Calculations on a 1T-PtSe2-monolayer-supported Bi3 cluster (lowest form found, unreacted with the surface) with r2SCAN+rVV10 (remark: this method missed its lab check) yield a binding energy per atom against isolated adatoms (positive if bound) of 1.18 eV, an energy to detach one atom as an isolated adatom of 1.90 eV and a binding energy per atom against free atoms (positive if bound) of 1.81 eV.

With HSE06 on r2SCAN+rVV10 geometries, we obtain for anatase TiO2:V,N (1 V replacing Ti, 1 N replacing O, 16-formula-unit cell) (lowest arrangement found, stress-free, space group Pm) (remark: not checked against measurements) a theoretical band gap of 3.28 eV.

With PBEsol (partly with r2SCAN force constants) + T-matrix and Boltzmann transport, we obtain for Zn in an interstitial position in MgO [No. 225] (neutral, 1e20 defects/cm³) (remark: the same calculation in r2SCAN missed its lab check) a reduction of the lattice thermal conductivity at 300 K of 45 % and an added thermal resistivity at 300 K of 15 m K/kW.

Calculations on the Ti–Al complex (Ti_Hf–Al_Si) in hafnon (HfSiO4) (charge 0, spin 1/2, about Cs symmetry, nucleus: Ti with 8 O at 1.93 to 2.31 Å, part of the defect, 2.12 Å from the atom with the most spin) with HSE06 (remark: transition-metal guests' couplings missed their lab check) yield a principal ⁴⁷Ti hyperfine value (smallest in size) of 2.71 MHz, a principal ⁴⁷Ti hyperfine value (middle in size) of 2.90 MHz, a principal ⁴⁷Ti hyperfine value (largest in size) of 3.09 MHz and a core-polarization part of the isotropic ⁴⁷Ti hyperfine coupling of -1.26 MHz.

Calculations on Sn on the Al site in w-AlN (charge 0, spin 1/2, about Cs symmetry, nucleus: Al with 4 N at 1.88 to 1.89 Å, 3.06 Å from the atom with the most spin, mean of 2 alike) with PBEsol on HSE06 geometries (remark: this charge is never the stable one; the isotropic part lacks core polarization) yield an isotropic ²⁷Al hyperfine coupling a of -6.03 MHz and an axial ²⁷Al hyperfine coupling b (A∥ = a + 2b) of 0.26 MHz.

Calculations on the vacancy–Ca complex (Va_Ga–Ca_Ga) in beta-Ga2O3 [No. 12] (on the Ga site with 4 O neighbours at a mean 1.84 Å and the Ga site with 4 O neighbours at a mean 1.84 Å, net spin 4 μB at charge +2 and 3 μB at charge +1, in a metastable form at charge +1) with HISS (remark: it has rearranged away from the named sites; one charge is never the lowest (negative U); the same atoms are lower as another defect; the spin is unsure; such values missed their lab check) yield a vertical emission energy if radiative (electron capture at charge +2) of 2.47 eV.

Calculations on the W–Sn complex (W_In–Sn_Ga) in InGaZnO4 [No. 10] (with its cations ordered, on the In site with 6 O neighbours at a mean 2.19 Å, net spin 1 μB at charge +3 and 2 μB at charge +2) with r²SCAN (remark: the same atoms are lower as another defect; the pair isn't bound at some charges; this method missed its lab check) yield a transition level above valence band (+3/+2) of 1.48 eV and a transition level below conduction band (+3/+2) of 0.31 eV.

Calculations on water-induced splitting of the B(OH)2-OSi(OH)3 cluster (borosilicate glass model) at its B-O linkage in aqueous medium (1 further explicit water, in pure water, associative path) with B3LYP-D4/C-PCM (remark: this method missed its lab check) yield a Gibbs energy rise at 25 °C (between the two points that set ωB97M-V's barrier) of 79.7 kJ/mol.

With r²SCAN, we obtain for an O atom (bonded to 4 In; to 3 In without the defect; 3.57 Å from the defect) at an O vacancy holding one H (charge -1; as H on metal; the missing O was bonded to 2 In and 1 Ga; nearest metals In at 1.6 Å, In at 2.1 Å, Ga at 2.4 Å, Zn at 3.6 Å and In at 3.9 Å) in amorphous oxide with a metal composition of In:Ga:Zn = 10:1:1 (remark: not checked against measurements; a learned potential made the glass; it may ionize in a larger cell; metals trap two of the electrons, and in HSE06 such forms are almost never as stable as charge +1; without the cell's charged background, about 0.2 eV higher per unit of positive charge; with the core hole its sign may differ) an initial-state O 1s binding-energy shift (relative to its element's mean in the defect-free film) of 0.22 eV and an initial-state O 1s binding-energy shift (relative to the same atom without the defect) of 0.18 eV.

Calculations on the protonolysis reaction Rh(CH2CHCH2)(CO)2(g) + CH3CH2OH(g) → Rh(CH3CH2O)(CO)2(g) + CH3CHCH2(g) with transition-state theory with Eckart tunneling on PBE0-D3(BJ)//ωB97X-D3(BJ) (remark: the same calculation in ωB97M-V missed its lab check on rates) yield a log10 of the rate constant in cm³ molecule⁻¹ s⁻¹ (100 °C, high-pressure limit) of -21.8, a log10 of the rate constant in cm³ molecule⁻¹ s⁻¹ (200 °C, high-pressure limit) of -20.4, a log10 of the rate constant in cm³ molecule⁻¹ s⁻¹ (300 °C, high-pressure limit) of -19.5 and a log10 of the rate constant in cm³ molecule⁻¹ s⁻¹ (400 °C, high-pressure limit) of -18.8.

Calculations on Zr on Sc's site in cubic Sc2O3 [Ia-3] (on the Sc site with 6 O neighbours at a mean 2.12 Å, net spin 0 μB at charge +1 and 1 μB at charge 0) with r²SCAN (remark: one charge is never the lowest (negative U); from an extrapolated curve; such barriers missed their lab check, and real ones can be far lower) yield a classical capture barrier from the configuration-coordinate curves (electron capture at charge +1) of 0.26 eV, a Marcus capture barrier (electron capture at charge +1) of 0.26 eV and a Marcus capture barrier (hole capture at charge 0) of 2.22 eV.

Calculations on Os on the Hf site in m-HfO2 (charge +3, spin 1/2, about C1 symmetry, nucleus: O with 1 Os at 1.84 Å and 2 Hf at 2.31 Å, 1.84 Å from the atom with the most spin) with HSE06 yield an isotropic ¹⁷O hyperfine coupling a of -8.66 MHz, an axial ¹⁷O hyperfine coupling b (A∥ = a + 2b) of -19.1 MHz, a quadrupole coupling eQVzz/h of ¹⁷O of -5.94 MHz, a field-gradient asymmetry η of 0.49, a net spin on the atom (in its Voronoi cell) of 0.107 electrons and a net s spin on the atom (in its PAW sphere) of 0.002 electrons.

With PBEsol + non-self-consistent spin-orbit coupling on rescaled r2SCAN geometries, we obtain for a free-standing 0.82 nm diameter [001] nanowire of HfSi2 [Cmcm] (12 atoms per repeat, as Hf4Si8, 300 K, current along the wire) (remark: not checked against measurements; functionals differ widely on its moments) a ballistic conductance of 3.48 G₀, a ballistic conductance per cross-sectional area of 0.511 ×10¹⁵ S/m², a ratio to the bulk's ballistic conductance per area of 1.23 and a ratio to the bulk's conductivity (at the same constant relaxation time) of 0.556.

Calculations on the reaction Rh(EtCp)(cod)* → Rh(cyclo[CH2CH2CHCHCH2CHCHCH])(EtCp)* + H* on Rh(211) precovered with 7.9 O per nm² (1.78 nm² cell, cod: 1,5-cyclooctadiene) with harmonic transition-state theory on RPBE//rev-vdW-DF2 (remark: the layer rearranges into a higher form than its reference, and a lower one may exist; may be too fast, as any rise to the separated fragments isn't counted; the reactant is unbound in this method, so this means little) yield a log10 of the forward rate constant in s⁻¹ (200 °C) of -14.1, a log10 of the forward rate constant in s⁻¹ (300 °C) of -9.6 and a log10 of the forward rate constant in s⁻¹ (400 °C) of -6.4.

With HSE06 ΔSCF on r2SCAN+rVV10 geometries, we obtain for a surface Al atom (bonded to F and 2 O, and to C of the adsorbate; 1.0 Å below the adsorbate-free surface's top heavy atom) beside intact adsorbed MgCp2 on amorphous Al2O3 surface at a coverage of 7.2 F atoms per nm² (coverage 0.90 per nm²) (remark: its lab check passed, but had no case like this; one small patch, and a learned potential made the glass; the surface is metastable, as it has a lower form; partly dissociated, with a bond stretched by over 18%; a bond of the surface opens) a core-level Al 2p3/2 binding-energy shift (relative to the substrate's own line) of -0.21 eV.

Calculations on Ni on the Nb site in NbSi2 [No. 180] with PBEsol on r2SCAN geometries (remark: not checked against measurements) yield a solution energy (against bulk Ni and bulk Nb) of 2.32 eV.

With r2SCAN with HSE06 band edges, we obtain for Be on the Zr site in PbZrO3 [No. 55] (remark: the host's gap is unsure; the carriers probably lie mostly on the host's atoms) a transition level above valence band (0/-2) of 0.68 eV and a transition level below conduction band (0/-2) of 3.17 eV.

With HSE06 ΔSCF on r2SCAN geometries, we obtain for an In atom (with a share of the trapped electrons; neighbours O at 2.14, 2.26, 2.31 and 2.35 Å; nearest metal In at 3.37 Å; 4.13 Å from the defect) at interstitial H (charge -1; as a hydroxyl; nearest metals Zn at 2.3 Å, In at 2.6 Å, In at 2.6 Å, Zn at 2.9 Å and In at 3.0 Å) in amorphous oxide with a metal composition of In:Ga:Zn = 4:1:1 (remark: not checked against measurements; a learned potential made the glass; it may ionize in a larger cell; metals trap two of the electrons, and in HSE06 such forms are almost never as stable as charge +1; without the cell's charged background, about 0.2 eV higher per unit of positive charge) a core-level In 3d binding-energy shift (relative to its element's mean in the defect-free film) of -1.06 eV.

Calculations on the polar Pca2₁ phase of ZrO2 with 3.12 cat.% Al and 3.12 cat.% V (stress-free, one quasi-random Zr30AlVO64 cell, single domain, axis 1 the long one and 3 along the polarization as counted from fluorite) with HSE06 (remark: not checked against measurements) yield an elastic constant C11 of 274 GPa, an elastic constant C22 of 381 GPa, an elastic constant C33 of 385 GPa, an elastic constant C23 of 128 GPa, an elastic constant C13 of 79 GPa and an elastic constant C12 of 109 GPa.

With optB86b-vdW on r2SCAN geometries, we obtain for Ni hopping between interstitial positions in NbC [No. 225] (remark: not checked against measurements) a migration barrier (in all three dimensions) of 2.48 eV and a solution energy at the highest saddle (against bulk Ni) of 6.34 eV.

Calculations on an O atom (bonded to 3 In and 1 Ga; 2.70 Å from the defect) at an O vacancy holding one H (charge +1; as H on metal; the missing O was bonded to 3 In and 1 Ga; nearest metals In at 2.0 Å, In at 2.4 Å, Ga at 2.5 Å, In at 2.6 Å and In at 2.8 Å) in a-In-Ga-O (cation ratio In:Ga = 3:1) with r²SCAN (remark: such values missed their lab check; a learned potential made the glass; includes a lasting rearrangement of the glass) yield a quadrupole coupling C_Q of ¹⁷O of -2.80 MHz and a field-gradient asymmetry η of 0.67.

With rev-vdW-DF2, we obtain for the reaction H2O* + O* → 2 OH* on Al/Co-terminated CoAl(110) precovered with 13.2 O per nm² (0.91 nm² cell) (remark: not checked against measurements; the surface itself rearranges; the layer rearranges into a higher form than its reference, and a lower one may exist; an adsorbed state may be short-lived; may include a further rebuilding of the surface) a reaction energy (each species adsorbed separately) of -2.15 eV.

With r²SCAN, we obtain for O-deficient site (V_O) with 2 F added, close to the a-ZrO2/a-SiO2 interface (0.3 Å into the amorphous ZrO2 from interface 1) (remark: one site in one model; not checked against measurements) a binding energy (positive if bound) relative to 2 separate atoms of interstitial F 4.9 Å into the amorphous SiO2 (Fermi level at the CBM of amorphous ZrO2) of 2.67 eV.

With BEEF-vdW on rescaled rev-vdW-DF2 geometries, we obtain for inward diffusion of C at the ferromagnetic Ni(111) surface (2.1 C atoms/nm², from its most stable site on the surface to that up to 2.15 Å deep) (remark: the same calculation in rev-vdW-DF2 missed its lab check) an overall barrier (without zero-point energy) of 0.71 eV.

Calculations on an O atom (neighbours Ga at 1.91 Å (which has 4 O), Zn at 1.92 Å (4 O), Zn at 1.97 Å (3 O), Zn at 2.06 Å (3 O); 2.77 Å from the defect) at an O vacancy (charge 0; the missing O was bonded to 4 Zn; nearest metals Zn at 1.6 Å, Zn at 1.7 Å, Zn at 1.7 Å, Zn at 1.9 Å and Zn at 3.7 Å) in amorphous Ga-Zn oxide (Ga:Zn = 1:5) with LAK with a full core hole on r2SCAN geometries (remark: such values missed their lab check; a learned potential made the glass) yield a shift of the onset of the O K-edge absorption (relative to the same atom without the defect) of -0.68 eV and a shift of the centroid of the O K-edge absorption (relative to the same atom without the defect) of -0.02 eV.

With r2SCAN+rVV10, we obtain for an isolated V adatom on Ir(100) (remark: this method missed its lab check on metal adatoms) an adsorption energy from the free atom (negative if bound) of -6.104 eV.

Calculations on an In atom (bonded to 6 O at 2.03 to 2.55 Å) in a-In-Zn-O (cation ratio In:Zn = 5:1) (defect-free, quenched sample 3) with HSE06 on r2SCAN geometries (remark: such values missed their lab check, which had only other elements; a learned potential made the glass) yield a quadrupole coupling C_Q of ¹¹⁵In of -252 MHz.

With LAK on r2SCAN geometries, we obtain for an O atom (of a hydroxyl; neighbours Ga at 1.84 Å (which has 4 O), Ga at 1.95 Å (4 O); H at 1.002 Å; 1.0 Å from the defect) at an O vacancy holding two H (charge +2; as one H on metal and a hydroxyl; the missing O was bonded to 3 Ga; nearest metals Ga at 1.8 Å, Ga at 2.1 Å, Ga at 2.1 Å, Ga at 3.1 Å and Ga at 3.6 Å) in amorphous In-Ga oxide (In:Ga = 1:5) (remark: such values missed their lab check; a learned potential made the glass) a quadrupole coupling C_Q of ¹⁷O of 7.11 MHz and a field-gradient asymmetry η of 0.46.

Calculations on the Sb–Al complex (Sb_Ge–Al_Ge) in diamond-cubic Ge [No. 227] (at the measured lattice, charge 0, C3v symmetry, local vibrational mode: the 2nd highest of 2, mainly a stretch of Sb-Al) with r²SCAN yield a harmonic wavenumber of 340 cm-1 and a harmonic wavenumber (64-site cell, one k-point) of 331 cm-1.

With RPBE+D4, we obtain for diffusion of the interstitial C along the coincidence interface of tetragonal MoSi2(110) with two sheets of graphene (matched at 4:13 surface cells, rotated by 13.9°, graphene strained by 2.1% and 1.8%) (remark: the same calculation in r2SCAN missed its lab check; an idealized interface; its electronic state is unsure; its dispersion energy is unsure) a migration barrier (along [-111]) of 1.51 eV, a migration barrier (in the plane, perpendicular to [-111]) of 1.51 eV, a migration barrier in the easiest direction minus the bulk's of 1.00 eV and a migration barrier in the easiest direction minus the bulk's, plus the segregation energy of -2.61 eV.

Calculations on Bi on the C site in Si2CN4 [No. 41] with r2SCAN with HSE06 band edges (remark: a further charge may be stable; this method missed its lab check) yield a highest stable charge of 0.00 e.

With RPBE on rescaled rev-vdW-DF2 geometries, we obtain for diffusion of Cl toward the bulk at the Al/Sc-terminated Al3Sc(111) surface (1.1 Cl atoms/nm², from its most stable site on the surface to that 2.15 to 4.3 Å deep) (remark: not checked against measurements; the saddle leads to a state with a displaced host atom) an overall barrier (without zero-point energy) of 5.22 eV.